a free-standing (001) film of 6 cation layers cut from non-polar orthorhombic (Pbcn) ZrO2, indexed on a 5.0 × 5.6 × 5.2 Å cell, bare by r2SCAN on r2SCAN+rVV10 geometries (remark: not checked against measurements) -> parent-crystal ΔE vs. bulk monoclinic (P21/c) 125.9 meV per cation
a free-standing (111) film of 5 cation layers cut from polar orthorhombic (Pca21) HfO2, polar axis c, with 1 H2O taken up on each face per 45 Å² cell by PBEsol on r2SCAN+rVV10 geometries (remark: not checked against measurements) -> parent-crystal ΔE vs. bulk monoclinic (P21/c) 60.0 meV per cation